tetragonal Sc2V2GeSi (P4mm), +2% uniaxial strain along [100] by PBEsol => electronic density of states near the Fermi level (within about 0.2 eV) 0.990 states/eV per atom, electron spin polarization in an energy window around EF 0.90 %, largest on-site spin moment 0.133 μB
MoSe2, sheet by PBEsol => electronic density of states near the Fermi level (within about 0.2 eV) 0.367 states/eV per atom
WMo3 (R-3m) by AM05 => electronic density of states near the Fermi level (within about 0.2 eV) 0.567 states/eV per atom, mean Fermi velocity ⟨vF⟩ 7.644 10⁵ m/s
trigonal InAl2 (P-3m1) by SCAN => electronic density of states near the Fermi level (within about 0.2 eV) 0.412 states/eV per atom, mean Fermi velocity ⟨vF⟩ 13.69 10⁵ m/s
orthorhombic TiNbGe2Si2 (F222), on the lattice of TiVGe2Si2 by PBEsol => electronic density of states near the Fermi level (within about 0.2 eV) 0.247 states/eV per atom
hexagonal iron monophosphide (P6_3/mmc) by PBEsol => electronic density of states near the Fermi level (within about 0.2 eV) 0.862 states/eV per atom, mean Fermi velocity ⟨vF⟩ 3.150 10⁵ m/s
orthorhombic CoNiSi2 (Pmc2_1), at 9 GPa by PBE => electronic density of states near the Fermi level (within about 0.2 eV) 0.326 states/eV per atom
orthorhombic PbSi3Ge4 (Pmm2) by PBEsol (remark: doubtful) => electronic density of states near the Fermi level (within about 0.2 eV) 0.067 states/eV per atom
Ti4Al2CN (P-3m1), -0.5% biaxial strain in the (0001) plane by PBE => electronic density of states near the Fermi level (within about 0.2 eV) 0.455 states/eV per atom, energy relative to the unstrained structure 0.660 meV per atom, mean biaxial stress (tension positive) -1.528 GPa
hcp magnesium metal (P6_3/mmc), +2.25% uniaxial strain along [11-20] by PBE => electronic density of states near the Fermi level (within about 0.2 eV) 0.418 states/eV per atom
In2PSb (R-3m) by PBE => electronic density of states near the Fermi level (within about 0.2 eV) 0.490 states/eV per atom, mean Fermi velocity ⟨vF⟩ 7.802 10⁵ m/s
orthorhombic ZrSb2O (Cmmm) by LAK => electronic density of states near the Fermi level (within about 0.2 eV) 0.547 states/eV per atom